[r2SCAN+rVV10] H/Pd(111) with 5.1 H atoms nm⁻² adsorbed on the originally clean surface, reaction 1/2 H2(g) → H(surface), 0.79 nm² surface cell (remark: this method missed its lab check; its electronic state is in doubt; r2SCAN+rVV10's magnetism here may be an artefact): integral reaction energy at this coverage, averaged from zero coverage = -0.63 eV, mean reaction energy between 3.8 nm⁻² and this coverage = -0.63 eV
[PBEsol ΔSCF on r2SCAN+rVV10 geometries] clean Ir(111), surface Ir atom (bonded to 9 Ir, and to O of the adsorbate; 0.1 Å above the adsorbate-free surface's top heavy atom) beside intact adsorbed MoO2Cl2, surface concentration Γ = 0.98 nm⁻² (remark: its lab check passed, but had no case like this; partly dissociated, with a bond stretched by over 18%; at best metastable, as a reacted form is lower): BE(Ir 4f7/2) relative to the Fermi edge with single-line experimental calibration = 60.77 eV, Ir 4f7/2 relative binding energy (substrate line set to zero) = -0.04 eV
[r2SCAN+rVV10] AlCl3 adsorbed on amorphous SiO2 (OSiMe3: 2.1 nm⁻², OH: 2.1 nm⁻²), molecularly adsorbed at 0.69 per nm² (remark: distant slab atoms move, so it may depend on the cell's size; one small patch, and a learned potential made the glass; the surface is metastable, as it has a lower form): distortion energy of the surface on adsorption = 0.72 eV, deformation energy of the adsorbate = 0.57 eV, adsorbate-surface interaction energy relative to the deformed fragments = -3.05 eV, non-local dispersion part of the adsorption energy = -0.49 eV, change in zero-point energy upon adsorption = 0.04 eV, maximum harmonic frequency of the adsorbate = 560 cm⁻¹
[transition-state theory on r2SCAN+rVV10 (no better than guessing on published processes)] bare Ru(10-10) as against amorphous HfO2 with 6.7 × 10¹⁴ OH/cm², initial uptake of MoO2Cl2 with no inhibitor, gas-phase precursor at a pressure of 10 Pa (remark: this method missed its lab check on sticking probabilities; first steps on ideal surfaces, not a film's selectivity; one patch of a glass that a learned potential made; this approach missed its lab check on selectivity; uptake on Ru(10-10) may be too high): log10(R_Ru(10-10)/R_HfO2) for uptake at 250 °C = 0.0, log10(R_Ru(10-10)/R_HfO2) for uptake at 400 °C = 0.0, log10(R_Ru(10-10)/R_HfO2) for uptake at 550 °C = 0.0
[r2SCAN+rVV10] clean W(110), reaction Ta(NtBu)(NMe2)3 → C10H26N4Ta* + H* (by C-H scission; Ta(NtBu)(NMe2)3 = (tert-butylimido)tris(dimethylamido)tantalum), 1.13 nm² supercell (remark: not checked against measurements): reaction energy from the separated reactants to the adsorbed products, with the surface annealed = -5.89 eV
[ωB97M-V//r2SCAN+rVV10] β-Si3N4(0001) slab carrying 6.0 OH and 6.0 NH surface groups per nm², reaction O-H* + HfCl4 → O-HfCl3* + HCl, 1.50 nm² supercell (remark: not checked against measurements; the slab has a lower form): reaction energy before product desorption, relative to the separated reactants = -0.33 eV, overall reaction energy, separated reactants to separated products = 0.06 eV, annealed-surface reaction energy, separated reactants to separated products = -0.20 eV, product desorption energy = 0.39 eV
[detailed balance with unit sticking on RPBE//rev-vdW-DF2] NO adsorbed on Si-terminated hexagonal MoSi2(10-11) (remark: the same calculation in rev-vdW-DF2 missed its lab check on binding energies; some starts fell apart, so it may be short-lived): log10(k_des/s⁻¹) at 200 °C = 1.2, log10(k_des/s⁻¹) at 300 °C = 4.0, log10(k_des/s⁻¹) at 400 °C = 5.9
[LDA] AcBbA BcCaB-stacked α-In2Se3 bilayer with the fourfold-coordinated sides facing inward, P⊥ = 8 GPa, sites bottom → top, anions uppercase (remark: not checked against measurements; a layer's own planes slip at some shifts, so it may keep its form only by symmetry; the stacking is a saddle in r2SCAN+rVV10 once the layers' own planes may shear): vertical distance between the nearest atomic planes of adjacent layers = 2.304 Å, electrostatic potential jump from the vacuum below to the vacuum above = -21.9 mV, interlayer shear mode (SM) frequency for rigid layers = 29.5 cm⁻¹, rigid-layer LBM frequency = 49.0 cm⁻¹, avg. ESP at upper-layer atoms minus avg. ESP at lower-layer atoms = -13.6 mV
[r2SCAN+rVV10] a shorted capacitor of polar (Pca21) HfO2 (001) between IrAl(110) electrodes, 8 cation planes thick, CsCl-type IrAl strained to fit the film, abrupt single-domain model, polarization counted from cubic fluorite (remark: not checked against measurements; sensitive to the k-mesh): out-of-plane electric field in the film (negative when opposite to the polarization) = 0.0 MV/cm
[LAK on r2SCAN geometries] In-Ga-O in the amorphous phase (In:Ga at. ratio 1:1), O atom (bonded to 1 In and 2 Ga; 3.25 Å from the defect) at interstitial H (charge +1; as a hydroxyl; nearest metals In at 2.6 Å, In at 2.7 Å, Ga at 2.8 Å, In at 2.8 Å and Ga at 2.9 Å) (remark: such values missed their lab check; a learned potential made the glass): ¹⁷O quadrupole coupling constant (C_Q) = 4.69 MHz
[r2SCAN-D4//ωB97X-D3(BJ)] gas-phase ion-pair formation e⁻ + AsH2Me → AsHMe⁺ + H⁻ + e⁻ (remark: not checked against measurements): 0 K thermochemical threshold energy = 11.01 eV
[r2SCAN] interface formed by two C54-structured TiSi2 (001) surfaces separated by a layer of oxygen (28.8 atoms/nm²), bottom layer first, close-packed atomic rows parallel, lattice parameters ordered a < b < c (remark: an idealized interface; a lower structure may exist): Q_Bader/A of the O = -45.5 e/nm²
[PBEsol ΔSCF on r2SCAN+rVV10 geometries] clean α-Al2O3(0001) surface, C atom (bonded to 3 H and C; 2.7 Å above the adsorbate-free surface's top heavy atom) of intact adsorbed Ru(EtCp)2, surface concentration Γ = 0.73 nm⁻² (remark: not checked against measurements): core-level C 1s binding-energy shift (relative to C bonded to 3 H and C in gaseous Ru(EtCp)2) = 0.35 eV
[RPBE ΔSCF on r2SCAN+rVV10 geometries] clean Mo(110), surface Mo atom (bonded to H and 10 Mo, and to C of the adsorbate; level with the adsorbate-free surface's top heavy atom) beside intact adsorbed butanal, surface concentration Γ = 0.89 nm⁻² (remark: its lab check passed, but had no case like this): BE(Mo 3d5/2) relative to the Fermi edge with single-line experimental calibration = 227.69 eV, Mo 3d5/2 relative binding energy (substrate line set to zero) = -0.21 eV
[LAK on r2SCAN geometries] In-Zn-O in the amorphous phase (In:Zn at. ratio 1:1), Zn atom (bonded to 4 O; 3.11 Å from the defect) at interstitial H (charge -1; as H on metal; nearest metals Zn at 1.7 Å, Zn at 1.8 Å, In at 2.8 Å, Zn at 2.9 Å and Zn at 3.1 Å) (remark: such values missed their lab check; a learned potential made the glass; usually not the lowest form at this charge): C_Q (e²qQ/h) of ⁶⁷Zn = 24.7 MHz
[HSE06 (partly with r2SCAN force constants) + T-matrix and Boltzmann transport] 3C-SiC [F-43m], Ti on C's site, charge +2, Ti relaxed off the site, like an interstitial beside a vacancy, no free-carrier scattering, 1e20 defects/cm³, 300 K, relaxation-time approximation (remark: the same calculation in r2SCAN missed its lab check on dopants that give free carriers; the defect's scattering is probably a little low; may not be converged in the phonon mesh; from a small supercell, whose images affect the defect strongly): frequency below which phonons contribute 50% of κL = 1.9 THz, MFP below which phonons contribute 50% of the lattice thermal conductivity = 3700 nm